Calculated properties

We ran HSE06 on a (100)-oriented surface of GaAl₄PAs₄ [No. 44] (t_film = 4.0 Å) and found that its ionization energy is 6.1 eV. We ran HISS on a (010)-oriented surface of MgHg₂Te₃ [No. 9] (t_film = 20.6 Å) and found that its ionization energy is 5.8 eV. We ran LDA on a 2D form of InSb₃S₆ [No. 11] (2-layer-thick film) (remark: doubtful: the cells may differ in a second way, such as a distortion that only some of them made, so their differences needn't come from the stated change) and found that its ionization energy is 5.4 eV. We ran r²SCAN+D3(BJ)-ATM on the (010) surface of TiSi3C4 [Cm] (7.8 Å film) and found that its ionization energy is 5.0 eV. When a (112̄0)-oriented surface of LiBaP [No. 187] (t_film = 8.7 Å) is calculated with HSE06, the ionization energy is 2.9 eV. We ran HSE06 on a 2D form of ordered GeSe₀.₇₅Te₀.₂₅ [No. 11] (1 monolayer) and found that its ionization energy is 4.7 eV. When a 2D form of ZrSHCl [No. 160] (2-layer-thick film) is calculated with PBEsol (remark: doubtful), the ionization energy is 6.7 eV. When a (100)-oriented surface of CdZn₂Te₃ [No. 36] (t_film = 13.1 Å) is calculated with r2SCAN, the ionization energy is 5.6 eV. We ran PBEsol+D3 on the (001) surface of KCuS [Pnma] (15.5 Å film) and found that its ionization energy is 3.5 eV. We ran LDA on a (112̄0)-oriented surface of Ga₂AlBAs₄ [No. 160] (t_film = 3.9 Å) and found that its ionization energy is 5.5 eV. We ran r²SCAN+D3(BJ) on a 2D form of MoSTe [No. 59] (1 monolayer) and found that its ionization energy is 5.3 eV. We ran PBEsol on the (100) surface of MgZn4Se5 [I-4] (9.0 Å film) and found that its ionization energy is 5.7 eV. When a film with its surfaces parallel to the (101̄0) planes of MgCd₃Zn₂S₆ (~12 Å thick ({11-20} of the parent hexagonal lattice), outermost S replaced by Te) is calculated with HSEsol, the ionization energy is 6.6 eV. When the (001) surface of KAlS2 [C2/c] (5.1 Å film) is calculated with PBEsol (remark: doubtful: the cells may differ in a second way, such as a distortion that only some of them made, so their differences needn't come from the stated change), the ionization energy is 5.1 eV. When Se_Te in a sheet of WTe₂ (tungsten telluride) (4.17% Se-doped) is calculated with r2SCAN, the ionization energy is 4.9 eV. We ran r2SCAN on a (010)-oriented surface of Ca₂MgPAs [No. 36] (t_film = 7.9 Å) and found that its ionization energy is 3.4 eV.